First-principles data

an isolated pair of neutral P and Ga atoms, lowest electronic state found, relative to the separate atoms
functional: scalar-relativistic Hartree-Fock
remark: not checked against measurements
interaction energy at a separation of 1.8 Å: 1.696 eV
interaction energy at a separation of 2 Å: 0.054 eV

neutral Ne atom interacting with a neutral Ca atom in vacuum, ΔE = E_pair − ΣE_atom, lowest electronic state identified
functional: scalar-relativistic LDA
remark: not checked against measurements
interaction energy at a separation of 0.125 Å: 10077.3 eV
interaction energy at a separation of 0.15 Å: 7380.8 eV
interaction energy at a separation of 0.2 Å: 4281.1 eV
interaction energy at a separation of 0.25 Å: 2678.2 eV
interaction energy at a separation of 0.3 Å: 1789.7 eV
interaction energy at a separation of 0.35 Å: 1267.4 eV

neutral Ca atom interacting with a neutral Os atom in vacuum, ΔE = E_pair − ΣE_atom, lowest electronic state identified
functional: scalar-relativistic LDA
remark: not checked against measurements
interaction energy at a separation of 0.7 Å: 636.5 eV
interaction energy at a separation of 0.8 Å: 370.7 eV
interaction energy at a separation of 0.9 Å: 218.9 eV

an isolated pair of neutral Cl and Cd atoms, lowest electronic state found, relative to the separate atoms
functional: scalar-relativistic Hartree-Fock
remark: not checked against measurements; the basis may hold a barely bound electron too tightly
interaction energy at a separation of 0.45 Å: 2005.6 eV

neutral Ne atom interacting with a neutral La atom in vacuum, ΔE = E_pair − ΣE_atom, lowest electronic state identified
functional: scalar-relativistic Hartree-Fock
remark: not checked against measurements
interaction energy at a separation of 1.1 Å: 60.43 eV
interaction energy at a separation of 1.2 Å: 41.46 eV
interaction energy at a separation of 1.3 Å: 29.19 eV
interaction energy at a separation of 1.4 Å: 20.78 eV
interaction energy at a separation of 1.5 Å: 14.79 eV
interaction energy at a separation of 1.6 Å: 10.47 eV

neutral C atom interacting with a neutral Xe atom in vacuum, ΔE = E_pair − ΣE_atom, lowest electronic state identified
functional: scalar-relativistic LDA
remark: not checked against measurements
interaction energy at a separation of 1.6 Å: 3.610 eV
interaction energy at a separation of 1.8 Å: 0.753 eV
interaction energy at a separation of 2 Å: -0.346 eV
interaction energy at a separation of 2.2 Å: -0.701 eV
interaction energy at a separation of 2.4 Å: -0.736 eV

an isolated pair of neutral F and Mn atoms, lowest electronic state found, relative to the separate atoms
functional: scalar-relativistic ωB97M-V
remark: not checked against measurements
interaction energy at a separation of 1.5 Å: -2.683 eV

an isolated pair of neutral Cs and Re atoms, lowest electronic state found, relative to the separate atoms
functional: scalar-relativistic r2SCAN
remark: not checked against measurements; lacks spin-orbit coupling, which matters here
interaction energy at a separation of 2 Å: 4.464 eV
interaction energy at a separation of 2.2 Å: 1.970 eV
interaction energy at a separation of 2.4 Å: 0.655 eV
interaction energy at a separation of 2.6 Å: -0.022 eV
interaction energy at a separation of 2.8 Å: -0.407 eV
interaction energy at a separation of 3 Å: -0.600 eV

neutral Os atom interacting with a neutral Pb atom in vacuum, ΔE = E_pair − ΣE_atom, lowest electronic state identified
functional: scalar-relativistic Hartree-Fock
remark: not checked against measurements; lacks spin-orbit coupling, which matters here
interaction energy at a separation of 2 Å: 5.315 eV
interaction energy at a separation of 2.2 Å: 1.454 eV
interaction energy at a separation of 2.4 Å: -0.130 eV

neutral He atom interacting with a neutral Mg atom in vacuum, ΔE = E_pair − ΣE_atom, lowest electronic state identified
functional: scalar-relativistic PBE0
remark: not checked against measurements
interaction energy at a separation of 0.6 Å: 63.48 eV
interaction energy at a separation of 0.7 Å: 40.54 eV
interaction energy at a separation of 0.8 Å: 25.88 eV
interaction energy at a separation of 0.9 Å: 16.68 eV
interaction energy at a separation of 1 Å: 10.93 eV
interaction energy at a separation of 1.1 Å: 7.326 eV

an isolated pair of neutral Ne and Ba atoms, lowest electronic state found, relative to the separate atoms
functional: scalar-relativistic r2SCAN
remark: not checked against measurements
interaction energy at a separation of 0.2 Å: 9816.3 eV
interaction energy at a separation of 0.25 Å: 6044.5 eV
interaction energy at a separation of 0.3 Å: 4013.0 eV
interaction energy at a separation of 0.4 Å: 1979.1 eV
interaction energy at a separation of 0.45 Å: 1428.9 eV
interaction energy at a separation of 0.5 Å: 1056.8 eV

neutral V atom interacting with a neutral Co atom in vacuum, ΔE = E_pair − ΣE_atom, lowest electronic state identified
functional: scalar-relativistic PBE0
remark: not checked against measurements
interaction energy at a separation of 0.2 Å: 11391.7 eV
interaction energy at a separation of 0.25 Å: 6917.9 eV
interaction energy at a separation of 0.3 Å: 4428.4 eV
interaction energy at a separation of 0.35 Å: 2989.2 eV
interaction energy at a separation of 0.4 Å: 2113.4 eV
interaction energy at a separation of 0.45 Å: 1533.4 eV